DD-PBE0 on HSE06 geometries predicts that B on Si's site next to C on Si's site in β-Si3N4 in P63/m (charge 0, spin 1/2, about C1 symmetry, nucleus: N with 3 Si at 1.74 to 1.75 Å, 2.76 Å from the atom with the most spin) has a ¹⁴N isotropic hyperfine coupling constant of 6.50 MHz, a ¹⁴N anisotropic hyperfine constant b (A∥ = a + 2b) of 3.90 MHz, a quadrupolar coupling constant C$_Q$ for nitrogen-14 of -1.94 MHz and an atomic spin population (Voronoi partitioning) of 0.066 electrons.
r2SCAN on HSE06 geometries predicts that a N-site vacancy neighboring O at the N position in AlN (charge +1, spin 1/2, about Cs symmetry, nucleus: N with 4 Al at 1.87 to 1.90 Å, 3.68 Å from the atom with the most spin, mean of 2 alike) (remark: in a test radical the isotropic part was over 25% off the all-electron value) has a ¹⁴N isotropic hyperfine coupling constant of 9.20 MHz and a ¹⁴N anisotropic hyperfine constant b (A∥ = a + 2b) of 1.25 MHz.
HSE06 predicts that a nitrogen–gallium divacancy in GaN (charge +1, spin 1/2, about C1 symmetry, nucleus: N with 3 Ga at 1.85 to 1.87 Å, 3.45 Å from the atom with the most spin, mean of 2 alike) has a ¹⁴N isotropic hyperfine coupling constant of 4.15 MHz, a ¹⁴N anisotropic hyperfine constant b (A∥ = a + 2b) of 1.62 MHz, a quadrupolar coupling constant C$_Q$ for nitrogen-14 of -1.93 MHz, an asymmetry of the EFG tensor of 0.10, an atomic spin population (Voronoi partitioning) of 0.029 electrons and a PAW-sphere s spin population of the atom of 0.002 electrons.